According to r2SCAN+D3(BJ), hafnium triselenide in No. 11 (-3% (001) biaxial strain, out-of-plane dimension fixed) has a refractive index at 193 nm of 2.079 and an extinction coefficient at 193 nm of 2.274.
According to r2SCAN meta-GGA, Mg₄RhPd₂Ag in No. 166 (remark: doubtful: two programs disagree under PBEsol) has a refractive index at 193 nm of 1.016.
According to r2SCAN meta-GGA, ordered ZrAuAl₀.₂₅Ga₀.₇₅ in No. 215 (under uniaxial strain of +3% in the [001] direction) (remark: doubtful: two programs disagree under PBEsol) has a refractive index at 193 nm of 1.593.
According to r2SCAN meta-GGA, HfAg5 in P4/mmm (remark: doubtful: two programs disagree under PBEsol) has a refractive index at 193 nm of 0.997.